First-principles data

| formula | method | dopant freeze-out temperature [K] |
|---|---|---|
| Ga-doped Si (1×10¹³ cm⁻³) under +0.6% strain | effective-mass theory with HSE06 parameters and dopant level, in ionisation statistics | 49.1 |
| Cd-doped InP (1×10¹⁵ cm⁻³) under +0.53% strain | effective-mass theory with HSE06 parameters and dopant level, in ionisation statistics | 75.3 |
| arsenic-doped silicon (5.7×10¹⁴ cm⁻³) at a strain of +0.11% | effective-mass theory with HSE06 parameters and dopant level, in ionisation statistics | 58.0 |